Calculated properties

| Compound | Case | Theory | Result |
|---|---|---|---|
| wurtzite Ga0.75Sc0.25N with Lu on 2.08% of the cation sites | stress-free, one quasi-random Ga35Sc12LuN48 cell | r²SCAN+rVV10 | mean Bader charge of Ga 1.65 e; mean Bader charge of Sc 1.89 e; mean Bader charge of Lu 1.93 e; mean Bader charge of N -1.71 e |
| rock-salt GaN co-doped with 12.5 at.% Li and 12.5 at.% Nb (cation basis) | fully relaxed, single Ga36Li6Nb6N48 SQS | r²SCAN+rVV10 | mean Bader charge of Ga 1.74 e; mean Bader charge of Nb 2.46 e; mean Bader charge of Li 0.89 e; mean Bader charge of N -1.72 e |